{"formula": "CaCuBO₃", "sg": "P2₁/m", "xc": "r²SCAN+rVV10 with independent particles and HSE06's gap, where absorption reaches 1 per μm", "remark": "0.46 eV above the gap", "E(α = 1 μm⁻¹) [eV]": 3.37}
{"formula": "CsAu3Se2", "sg": "P-3m1", "xc": "an independent-particle absorption spectrum (r²SCAN+rVV10, shifted to HSE06's gap)", "remark": "by direct transitions alone, 0.20 eV above the indirect gap", "E(α = 1 μm⁻¹) [eV]": 2.66}
{"formula": "InGaTeO6", "sg": "P312", "case": "gap: HSE06, wavelength: 1064, thickness: 500", "xc": "r²SCAN with independent particles and HSE06's gap, where absorption reaches 1 per μm", "remark": "by direct transitions alone, 0.18 eV above the indirect gap", "E(α = 1 μm⁻¹) [eV]": 3.00}
{"formula": "ordered In₀.₅Ga₀.₅S", "sg": "P2₁/m", "xc": "r²SCAN+rVV10 with independent particles and r²SCAN+rVV10's gap, where absorption reaches 1 per μm", "E(α = 1 μm⁻¹) [eV]": 1.76}
{"formula": "MgP₄", "sg": "P2₁/c", "xc": "r²SCAN+rVV10 with independent particles and HSE06's gap, where absorption reaches 1 per μm", "remark": "by direct transitions alone, 0.66 eV above the indirect gap", "E(α = 1 μm⁻¹) [eV]": 1.82}
{"formula": "Ba3CuZnSb3", "sg": "P-6", "xc": "an independent-particle absorption spectrum (r²SCAN, shifted to HSE06's gap)", "remark": "by direct transitions alone, 0.87 eV above the indirect gap", "E(α = 1 μm⁻¹) [eV]": 1.41}
{"formula": "Rb₂AgAuH₆", "sg": "I4/mmm", "xc": "an independent-particle absorption spectrum (r²SCAN, shifted to HSE06's gap)", "remark": "by direct transitions alone, 0.08 eV above the indirect gap", "E(α = 1 μm⁻¹) [eV]": 2.92}
{"formula": "orthorhombic KCdF₃", "sg": "Pnma", "xc": "r²SCAN with independent particles and HSE06's gap, where absorption reaches 1 per μm", "remark": "1.46 eV above the gap", "E(α = 1 μm⁻¹) [eV]": 6.88}
{"formula": "KCaAs", "sg": "P4/nmm", "xc": "r²SCAN+rVV10 with independent particles and r²SCAN+rVV10's gap, where absorption reaches 1 per μm", "remark": "by direct transitions alone, 0.23 eV above the indirect gap", "E(α = 1 μm⁻¹) [eV]": 2.17}
{"formula": "Ba2SbO4", "sg": "C2/m", "case": "gap: HSE06, wavelength: 589, thickness: 500", "xc": "r²SCAN with independent particles and HSE06's gap, where absorption reaches 1 per μm", "remark": "by direct transitions alone, 0.74 eV above the indirect gap", "E(α = 1 μm⁻¹) [eV]": 2.33}
{"formula": "Cs₂CuVS₄", "sg": "Fddd", "xc": "r²SCAN+rVV10 with independent particles and HSE06's gap, where absorption reaches 1 per μm", "remark": "by direct transitions alone, 0.37 eV above the indirect gap", "E(α = 1 μm⁻¹) [eV]": 2.66}
{"formula": "NbSe₂Cl₂", "sg": "C2/m", "case": "gap: HSE06, wavelength: 589, thickness: 500", "xc": "r²SCAN with independent particles and HSE06's gap, where absorption reaches 1 per μm", "remark": "by direct transitions alone, 0.28 eV above the indirect gap", "E(α = 1 μm⁻¹) [eV]": 2.08}
{"formula": "BS₂", "sg": "P2₁/c", "xc": "r²SCAN with independent particles and HSE06's gap, where absorption reaches 1 per μm", "remark": "by direct transitions alone, 0.10 eV above the indirect gap", "E(α = 1 μm⁻¹) [eV]": 3.51}
{"formula": "KWSbO₆", "sg": "Imma", "xc": "r²SCAN with independent particles and HSE06's gap, where absorption reaches 1 per μm", "remark": "by direct transitions alone, 0.11 eV above the indirect gap", "E(α = 1 μm⁻¹) [eV]": 4.43}
{"formula": "CuSe3Br", "sg": "Pmna", "xc": "r²SCAN+rVV10 with independent particles and HSE06's gap, where absorption reaches 1 per μm", "remark": "by direct transitions alone, 0.53 eV above the indirect gap", "E(α = 1 μm⁻¹) [eV]": 2.36}
{"formula": "Rb₂NiF₆", "sg": "Fm3̄m", "xc": "r²SCAN+rVV10 with independent particles and r²SCAN+rVV10's gap, where absorption reaches 1 per μm", "E(α = 1 μm⁻¹) [eV]": 2.80}
{"formula": "AgSnF₇", "sg": "Cm", "xc": "r²SCAN with independent particles and HSE06's gap, where absorption reaches 1 per μm", "remark": "by direct transitions alone, 0.35 eV above the indirect gap", "E(α = 1 μm⁻¹) [eV]": 2.53}
{"formula": "TeSe₅", "sg": "P2", "xc": "r²SCAN with independent particles and optB86b-vdW's gap, where absorption reaches 1 per μm", "remark": "by direct transitions alone, 0.19 eV above the indirect gap", "E(α = 1 μm⁻¹) [eV]": 0.48}
{"formula": "SrPtH₄", "sg": "P4/mmm", "xc": "r²SCAN with independent particles and r²SCAN's gap, where absorption reaches 1 per μm", "remark": "by direct transitions alone, 0.26 eV above the indirect gap", "E(α = 1 μm⁻¹) [eV]": 0.51}
{"formula": "Rb₄ZnO₃", "sg": "P6₃/mmc", "case": "gap: HSE06, wavelength: 589, thickness: 500", "xc": "r²SCAN with independent particles and HSE06's gap, where absorption reaches 1 per μm", "E(α = 1 μm⁻¹) [eV]": 1.73}
{"formula": "Ag2TiOF4", "sg": "Pnma", "xc": "r²SCAN+rVV10 with independent particles and HSE06's gap, where absorption reaches 1 per μm", "E(α = 1 μm⁻¹) [eV]": 3.95}
{"formula": "SrCu2O2", "sg": "I41/amd", "case": "gap: HSE06, wavelength: 589, thickness: 500", "xc": "r²SCAN with independent particles and HSE06's gap, where absorption reaches 1 per μm", "E(α = 1 μm⁻¹) [eV]": 3.20}
{"formula": "SiClF₂", "sg": "P1̄", "case": "gap: HSE06, wavelength: 589, thickness: 500", "xc": "r²SCAN with independent particles and HSE06's gap, where absorption reaches 1 per μm", "E(α = 1 μm⁻¹) [eV]": 2.89}
{"formula": "Cs2Ge2Se5", "sg": "C2/c", "xc": "r²SCAN+rVV10 with independent particles and HSE06's gap, where absorption reaches 1 per μm", "E(α = 1 μm⁻¹) [eV]": 2.89}
{"formula": "Ba3CaMoO7", "sg": "P21/m", "case": "gap: G0W0, wavelength: 589, thickness: 500", "xc": "r²SCAN with independent particles and G0W0's gap, where absorption reaches 1 per μm", "E(α = 1 μm⁻¹) [eV]": 3.96}
{"formula": "ordered Cs₁.₅Rb₀.₅O", "sg": "R3̄m", "xc": "r²SCAN+rVV10 with independent particles and r²SCAN+rVV10's gap, where absorption reaches 1 per μm", "remark": "by direct transitions alone, 0.64 eV above the indirect gap", "E(α = 1 μm⁻¹) [eV]": 1.93}
{"formula": "LuYS₃", "sg": "Cmcm", "xc": "r²SCAN with independent particles and HSE06's gap, where absorption reaches 1 per μm", "remark": "by direct transitions alone, 1.10 eV above the indirect gap", "E(α = 1 μm⁻¹) [eV]": 2.67}
{"formula": "PtSc₆Br₁₀", "sg": "P1̄", "xc": "r²SCAN+rVV10 with independent particles and HSE06's gap, where absorption reaches 1 per μm", "remark": "by direct transitions alone, 0.14 eV above the indirect gap", "E(α = 1 μm⁻¹) [eV]": 1.42}
{"formula": "KCaTaS₄", "sg": "Pnma", "xc": "r²SCAN+rVV10 with independent particles and HSE06's gap, where absorption reaches 1 per μm", "E(α = 1 μm⁻¹) [eV]": 3.54}
{"formula": "Ba₂IrNbO₆", "sg": "Fm3̄m", "case": "gap: HSE06, wavelength: 589, thickness: 500", "xc": "r²SCAN+rVV10 with independent particles and HSE06's gap, where absorption reaches 1 per μm", "E(α = 1 μm⁻¹) [eV]": 3.69}
{"formula": "TlLaSe₄", "sg": "P4/n", "case": "gap: HSE06, wavelength: 589, thickness: 500", "xc": "r²SCAN with independent particles and HSE06's gap, where absorption reaches 1 per μm", "remark": "by direct transitions alone, 0.73 eV above the indirect gap", "E(α = 1 μm⁻¹) [eV]": 2.20}
{"formula": "SrZnO₂", "sg": "Pnma", "xc": "r²SCAN with independent particles and HSE06's gap, where absorption reaches 1 per μm", "E(α = 1 μm⁻¹) [eV]": 3.90}